Simulation summary

DD-r²SCAN run on tetragonal germanium dioxide, vanadium atom occupying a Ge lattice site, energetically preferred configuration in each charge state (remark: not checked against measurements) finished: relaxation volume in charge state -1 with the Fermi level at the valence band maximum = 4.6 Å^3, relaxation volume in charge state -1 with the Fermi level at the conduction band minimum = -3.7 Å^3
DD-r²SCAN run on zinc-blende gallium arsenide (#216), N_{As}-V_{Ga}, energetically preferred configuration in each charge state (remark: the spin is unsure) finished: relaxation volume in charge state -1 with the Fermi level at the valence band maximum = -30.1 Å^3, relaxation volume in charge state -1 with the Fermi level at the conduction band minimum = -48.3 Å^3, formation energy shift per percent of tensile biaxial (001) strain, q = -1, at EF = EV = 161 meV/%, strain derivative of the defect formation energy for uniaxial stress along [110] (tensile strain positive), charge state -1, EF at the VBM, minimum over defect orientations = 27 meV/%, max ∂E_form/∂ε for [110] uniaxial stress, tension positive, maximum taken over orientations, charge state q = -1, εF = VBM = 131 meV/%
DD-r²SCAN run on CuAu-I ordered In0.5Ga0.5As, Cr_{Ga} defect, ordered alloy, lowest-energy configuration for each charge state (remark: not checked against measurements) finished: relaxation volume in charge state -1 with the Fermi level at the valence band maximum = 2.6 Å^3, relaxation volume in charge state -1 with the Fermi level at the conduction band minimum = -13.4 Å^3, formation energy shift per percent of tensile biaxial (001) strain, q = -1, at EF = EV = -53 meV/%, change in formation energy per unit tensile strain under uniaxial stress along [100] of the tetragonal cell, charge state -1, Fermi level at the valence band maximum = -26 meV/%
HSE run on bixbyite indium oxide (#206), C_{O}-W_{In}, energetically preferred configuration in each charge state (remark: not checked against measurements) finished: relaxation volume in charge state +1 with the Fermi level at the valence band maximum = -1.2 Å^3, relaxation volume in charge state +1 with the Fermi level at the conduction band minimum = 4.8 Å^3, formation energy shift per percent of tensile biaxial (001) strain, q = +1, at EF = EV = 13 meV/%, strain derivative of the defect formation energy for uniaxial stress along [110] (tensile strain positive), charge state +1, EF at the VBM, minimum over defect orientations = -13 meV/%, max ∂E_form/∂ε for [110] uniaxial stress, tension positive, maximum taken over orientations, charge state q = +1, εF = VBM = 21 meV/%
DD-r²SCAN run on germanium-I, V_{Ge}-F_{i}, energetically preferred configuration in each charge state (remark: the spin is unsure) finished: relaxation volume in charge state -1 with the Fermi level at the valence band maximum = -1.9 Å^3, relaxation volume in charge state -1 with the Fermi level at the conduction band minimum = -9.6 Å^3, min. slope of formation energy vs. (001) biaxial tensile strain across orientational variants of the defect, q = -1, EF = VBM = -4 meV/%, (dE_f/dε_∥)_max over orientations, (001) biaxial strain, tension positive, q = -1, EF = E_VBM = 42 meV/%, strain derivative of the defect formation energy for uniaxial stress along [110] (tensile strain positive), charge state -1, EF at the VBM, minimum over defect orientations = -35 meV/%, max ∂E_form/∂ε for [110] uniaxial stress, tension positive, maximum taken over orientations, charge state q = -1, εF = VBM = 60 meV/%
HSE run on rutile SnO2 (P42/mnm), Al on Sn's site next to Zn on Sn's site, in its lowest form at each charge (remark: the pair may not be bound; not checked against measurements) finished: relaxation volume in charge state -3 with the Fermi level at the valence band maximum = -3.4 Å^3, relaxation volume in charge state -3 with the Fermi level at the conduction band minimum = -29.9 Å^3, formation energy shift per percent of tensile biaxial (001) strain, q = -3, at EF = EV = 5 meV/%, ∂E_form/∂ε for [100] uniaxial loading with free lateral relaxation, tensile strain positive, charge -3, Fermi energy at the VBM = 1 meV/%
r²SCAN run on hexagonal WC (tungsten carbide) (#187), Ar_{i} defect, other low-energy position, Ar in place of a host C pushed off-site, Ar neighbors W ×6 and C ×8, Ar offset 0.17 Å from the nearest regular C lattice site (remark: rough, from a coarse k-mesh) finished: defect relaxation volume = 21.0 Å^3
HSE run on o-hafnium oxide (#29), Mg_{Hf}-Zr_{Hf}, energetically preferred configuration in each charge state (remark: not checked against measurements) finished: relaxation volume in charge state -2 with the Fermi level at the valence band maximum = 2.8 Å^3, relaxation volume in charge state -2 with the Fermi level at the conduction band minimum = 0.0 Å^3, formation energy shift per percent of tensile biaxial (001) strain, q = -2, at EF = EV = -30 meV/%, ∂E_form/∂ε for [100] uniaxial loading with free lateral relaxation, tensile strain positive, charge -2, Fermi energy at the VBM = 26 meV/%
HSE run on monoclinic gallium oxide, Hf_{Ga}-V_{Ga}, energetically preferred configuration in each charge state (remark: not checked against measurements) finished: relaxation volume in charge state -2 with the Fermi level at the valence band maximum = 9.3 Å^3, relaxation volume in charge state -2 with the Fermi level at the conduction band minimum = -5.5 Å^3, formation energy shift per percent of tensile biaxial (001) strain, q = -2, at EF = EV = -57 meV/%, ∂E_form/∂ε for [100] uniaxial loading with free lateral relaxation, tensile strain positive, charge -2, Fermi energy at the VBM = -87 meV/%
r²SCAN run on HfZrO4 (Pc), La on Zr's site next to N on O's site, an ordered alloy, in its lowest form at each charge (remark: not checked against measurements) finished: relaxation volume in charge state +2 with the Fermi level at the valence band maximum = 18.2 Å^3, relaxation volume in charge state +2 with the Fermi level at the conduction band minimum = 22.3 Å^3, formation energy shift per percent of tensile biaxial (001) strain, q = +2, at EF = EV = -382 meV/%, ∂E_form/∂ε for [100] uniaxial loading with free lateral relaxation, tensile strain positive, charge +2, Fermi energy at the VBM = -74 meV/%
DD-r²SCAN run on ZrSiO4 (I41/amd), P on Si's site next to P on Si's site, in its lowest form at each charge (remark: the pair may not be bound; not checked against measurements) finished: relaxation volume in charge state +2 with the Fermi level at the valence band maximum = -2.8 Å^3, relaxation volume in charge state +2 with the Fermi level at the conduction band minimum = 5.8 Å^3, formation energy shift per percent of tensile biaxial (001) strain, q = +2, at EF = EV = -21 meV/%, strain derivative of the defect formation energy for uniaxial stress along [100] (tensile strain positive), charge state +2, EF at the VBM, minimum over defect orientations = -11 meV/%, max ∂E_form/∂ε for [100] uniaxial stress, tension positive, maximum taken over orientations, charge state q = +2, εF = VBM = -9 meV/%
r²SCAN run on C-type scandium oxide, F_{O}-Zr_{Sc}, energetically preferred configuration in each charge state (remark: not checked against measurements) finished: relaxation volume in charge state +1 with the Fermi level at the valence band maximum = 5.2 Å^3, relaxation volume in charge state +1 with the Fermi level at the conduction band minimum = 6.6 Å^3
GGA-PBEsol run on monoclinic zirconia, Fe_{i} defect, at the lowest point of the migration energy curve (remark: not checked against measurements) finished: relaxation volume ΔV_rel of the 0 charge state = 7.0 Å^3
DD-r²SCAN run on rhombohedral LaAlO3 (R-3c), Bi on Al's site, in its lowest form at each charge (remark: rough, as the host's stress is far from linear; not checked against measurements) finished: relaxation volume in charge state +2 with the Fermi level at the valence band maximum = 19.0 Å^3, relaxation volume in charge state +2 with the Fermi level at the conduction band minimum = 16.4 Å^3, formation energy shift per percent of tensile biaxial (001) strain, q = +2, at EF = EV = -424 meV/%, ∂E_form/∂ε for [100] uniaxial loading with free lateral relaxation, tensile strain positive, charge +2, Fermi energy at the VBM = -100 meV/%
HSEsol run on α-alumina (#167), Y_{Al}-Zn_{Al}, energetically preferred configuration in each charge state (remark: not checked against measurements) finished: relaxation volume ΔV_rel of the 0 charge state = 16.8 Å^3
DD-r²SCAN run on wurtzite GaN (P63mc), Sn on Ga's site next to interstitial N, in its lowest form at each charge (remark: the pair may not be bound; not checked against measurements) finished: relaxation volume in charge state +1 with the Fermi level at the valence band maximum = 18.5 Å^3, relaxation volume in charge state +1 with the Fermi level at the conduction band minimum = 24.5 Å^3, formation energy shift per percent of tensile biaxial (001) strain, q = +1, at EF = EV = -450 meV/%, strain derivative of the defect formation energy for uniaxial stress along [100] (tensile strain positive), charge state +1, EF at the VBM, minimum over defect orientations = -211 meV/%, max ∂E_form/∂ε for [100] uniaxial stress, tension positive, maximum taken over orientations, charge state q = +1, εF = VBM = -77 meV/%
r²SCAN run on trigonal Al3Cu2 (#164), N at a vacancy of Cu near Cu on Al's site, on one Al 2d site finished: defect relaxation volume (180-site supercell) = -4.2 Å^3, d_min(defect–Al) = 1.84 angstrom
HSE run on orthorhombic Si2N2O (disilicon dinitride oxide) (#36), B_{Si}-P_{Si}, energetically preferred configuration in each charge state (remark: not checked against measurements) finished: relaxation volume ΔV_rel of the 0 charge state = -7.6 Å^3, dE_f/dε for biaxial strain in the (001) plane, tension positive, q = 0 = 23 meV/%, slope of defect formation energy vs. axial tensile strain, uniaxial stress in the [100] direction, q = 0 = -67 meV/%
HSE run on 4H-SiC (P63mc), Mg on Si's site next to N on C's site, in its lowest form at each charge (remark: not checked against measurements) finished: relaxation volume in charge state +1 with the Fermi level at the valence band maximum = 4.3 Å^3, relaxation volume in charge state +1 with the Fermi level at the conduction band minimum = 4.7 Å^3, formation energy shift per percent of tensile biaxial (001) strain, q = +1, at EF = EV = -190 meV/%, strain derivative of the defect formation energy for uniaxial stress along [100] (tensile strain positive), charge state +1, EF at the VBM, minimum over defect orientations = -100 meV/%, max ∂E_form/∂ε for [100] uniaxial stress, tension positive, maximum taken over orientations, charge state q = +1, εF = VBM = -26 meV/%
GGA-PBEsol run on c-boron arsenide, Br_{i} defect, at the lowest point of the migration energy curve (remark: a rival form or path lies close; not checked against measurements) finished: relaxation volume in charge state -1 with the Fermi level at the valence band maximum = 26.2 Å^3, relaxation volume in charge state -1 with the Fermi level at the conduction band minimum = 27.3 Å^3
HSE run on diamond cubic silicon (#227), Au_{Si}-Bi_{Si}, energetically preferred configuration in each charge state finished: relaxation volume in charge state -1 with the Fermi level at the valence band maximum = 18.7 Å^3, relaxation volume in charge state -1 with the Fermi level at the conduction band minimum = 21.5 Å^3, min. slope of formation energy vs. (001) biaxial tensile strain across orientational variants of the defect, q = -1, EF = VBM = -182 meV/%, (dE_f/dε_∥)_max over orientations, (001) biaxial strain, tension positive, q = -1, EF = E_VBM = -125 meV/%, strain derivative of the defect formation energy for uniaxial stress along [110] (tensile strain positive), charge state -1, EF at the VBM, minimum over defect orientations = -115 meV/%, max ∂E_form/∂ε for [110] uniaxial stress, tension positive, maximum taken over orientations, charge state q = -1, εF = VBM = -35 meV/%
r²SCAN run on β-silicon nitride (#176), Ti_{Si}-V_{N}, energetically preferred configuration in each charge state (remark: not checked against measurements) finished: relaxation volume in charge state +1 with the Fermi level at the valence band maximum = 1.0 Å^3, relaxation volume in charge state +1 with the Fermi level at the conduction band minimum = 3.3 Å^3, formation energy shift per percent of tensile biaxial (001) strain, q = +1, at EF = EV = -4 meV/%, strain derivative of the defect formation energy for uniaxial stress along [100] (tensile strain positive), charge state +1, EF at the VBM, minimum over defect orientations = -65 meV/%, max ∂E_form/∂ε for [100] uniaxial stress, tension positive, maximum taken over orientations, charge state q = +1, εF = VBM = 53 meV/%
r²SCAN run on zinc-blende indium phosphide (#216), Rh_{In} defect, energetically preferred configuration in each charge state finished: relaxation volume in charge state +1 with the Fermi level at the valence band maximum = -15.6 Å^3, relaxation volume in charge state +1 with the Fermi level at the conduction band minimum = -1.9 Å^3, min. slope of formation energy vs. (001) biaxial tensile strain across orientational variants of the defect, q = +1, EF = VBM = 28 meV/%, (dE_f/dε_∥)_max over orientations, (001) biaxial strain, tension positive, q = +1, EF = E_VBM = 76 meV/%, strain derivative of the defect formation energy for uniaxial stress along [110] (tensile strain positive), charge state +1, EF at the VBM, minimum over defect orientations = -15 meV/%, max ∂E_form/∂ε for [110] uniaxial stress, tension positive, maximum taken over orientations, charge state q = +1, εF = VBM = 43 meV/%
r²SCAN run on orthorhombic ZrSi2 (zirconium disilicide) (#63), diffusion of interstitial O, at the energy maximum along the (010) in-plane migration path, 2 Si and 1 Zr around O (remark: rough, from a coarse k-mesh) finished: defect relaxation volume = 11.4 Å^3
r²SCAN run on B1 magnesium oxide, F_{O}-Ti_{Mg}, energetically preferred configuration in each charge state (remark: not checked against measurements) finished: relaxation volume ΔV_rel of the 0 charge state = 8.4 Å^3
r²SCAN run on α-beryllium oxide, K_{i} defect, at the lowest point of the migration energy curve (remark: not checked against measurements) finished: relaxation volume in charge state +1 with the Fermi level at the valence band maximum = 25.9 Å^3, relaxation volume in charge state +1 with the Fermi level at the conduction band minimum = 33.8 Å^3
DD-r²SCAN run on hafnon (hafnium silicate), F_{O}-Si_{Hf}, energetically preferred configuration in each charge state (remark: not checked against measurements) finished: relaxation volume in charge state +1 with the Fermi level at the valence band maximum = -6.5 Å^3, relaxation volume in charge state +1 with the Fermi level at the conduction band minimum = -2.6 Å^3, formation energy shift per percent of tensile biaxial (001) strain, q = +1, at EF = EV = 326 meV/%, strain derivative of the defect formation energy for uniaxial stress along [100] (tensile strain positive), charge state +1, EF at the VBM, minimum over defect orientations = 71 meV/%, max ∂E_form/∂ε for [100] uniaxial stress, tension positive, maximum taken over orientations, charge state q = +1, εF = VBM = 238 meV/%
DD-r²SCAN run on sphalerite zinc selenide, Ge_{Zn} defect, energetically preferred configuration in each charge state (remark: not checked against measurements) finished: relaxation volume in charge state +1 with the Fermi level at the valence band maximum = 11.7 Å^3, relaxation volume in charge state +1 with the Fermi level at the conduction band minimum = 22.9 Å^3, formation energy shift per percent of tensile biaxial (001) strain, q = +1, at EF = EV = -40 meV/%, ∂E_form/∂ε for [110] uniaxial loading with free lateral relaxation, tensile strain positive, charge +1, Fermi energy at the VBM = -20 meV/%
r²SCAN run on cubic PtAl2 (platinum dialuminide) (#225), diffusion of interstitial C, C on the Pt site with that atom kicked out in the ground state, at the highest saddle point for 3D diffusion, where C has 2 Al and 2 Pt neighbors (remark: rough, from a coarse k-mesh) finished: defect relaxation volume = 8.6 Å^3
r²SCAN run on w-aluminum nitride, S_{N}-V_{N}, energetically preferred configuration in each charge state (remark: not checked against measurements) finished: relaxation volume ΔV_rel of the 0 charge state = 13.3 Å^3, dE_f/dε for biaxial strain in the (001) plane, tension positive, q = 0 = -228 meV/%, rate of change of the formation energy with uniaxial-stress tensile strain along [100], q = 0, lowest value over orientations = -132 meV/%, highest slope of formation energy vs. tensile strain among defect orientations, uniaxial stress along [100], charge 0 = -38 meV/%
RPBE run on hexagonal Co (cobalt) (#194), S at a vacancy trap site, ferromagnetic, S with 12 Co neighbors (remark: rough, from a coarse k-mesh) finished: defect relaxation volume = 1.2 Å^3
HSE run on cubic diamond (carbon), Fe_{C} defect, energetically preferred configuration in each charge state finished: relaxation volume in charge state -1 with the Fermi level at the valence band maximum = 8.6 Å^3, relaxation volume in charge state -1 with the Fermi level at the conduction band minimum = 7.7 Å^3, formation energy shift per percent of tensile biaxial (001) strain, q = -1, at EF = EV = -443 meV/%, strain derivative of the defect formation energy for uniaxial stress along [110] (tensile strain positive), charge state -1, EF at the VBM, minimum over defect orientations = -258 meV/%, max ∂E_form/∂ε for [110] uniaxial stress, tension positive, maximum taken over orientations, charge state q = -1, εF = VBM = -181 meV/%